First-principles data

CaGaAlSe4 in P4/nbm, at 600 K by r2SCAN+rVV10 → frequency below which heat is carried in 100 nm grains (50%) 56 cm-1, frequency below which heat is carried in 100 nm grains (90%) 183 cm-1
Na2CuAs in Cmcm, electrons by HSE06+SOC → highest power factor over relaxation time (300 K) 9.3 ×10¹⁰ W/(m K² s), highest power factor over relaxation time (600 K) 29 ×10¹⁰ W/(m K² s), highest power factor over relaxation time (900 K) 55 ×10¹⁰ W/(m K² s)
Ba6Te2Se3S in C2/m, holes by r2SCAN+SOC → Seebeck coefficient at 600 K (doping 1e+18 per cm³) 589 μV/K, Seebeck coefficient at 600 K (doping 1e+19 per cm³) 393 μV/K, Seebeck coefficient at 600 K (doping 1e+20 per cm³) 212 μV/K, Seebeck coefficient at 600 K (doping 1e+21 per cm³) 86 μV/K
Sr3Fe3TaSi2O14 in P321 by r2SCAN+U and HSE06 → elastic constant (C11) 133 GPa, elastic constant (C12) 73.3 GPa, elastic constant (C13) 73.0 GPa, elastic constant (C33) 194 GPa, elastic constant (C44) 43.0 GPa, elastic constant (C14) -7.8 GPa
Ti4C3N in Pm-3m, C 1s core level, reference: graphite, in space group 194 by r2SCAN → binding energy from the Fermi level 281.71 eV, binding energy shift -2.69 eV, initial state part of the shift -1.32 eV, screening part of the shift -1.38 eV
AlPdRbF₆ in Pnma, No. 62 by r2SCAN → rms displacement at 298 K (Rb, a) 0.171 Å, rms displacement at 298 K (Rb, b) 0.224 Å, rms displacement at 298 K (Rb, c) 0.145 Å, rms displacement at 298 K (Pd, a) 0.091 Å, rms displacement at 298 K (Pd, b) 0.089 Å, rms displacement at 298 K (Pd, c) 0.089 Å
AlCuF₆ in R3̄, No. 148 by r2SCAN → mean on site force constant (Cu) 393 N/m, mean on site force constant (Al) 340 N/m, mean on site force constant (F) 161 N/m
BaFe₃C₄O₁₂ in R3, No. 146 by HSE06 → electronic permittivity 3.02, refractive index 1.74, birefringence 0.191, reflectance below the gap 0.072, electronic polarisability 21.7 Å³ per formula unit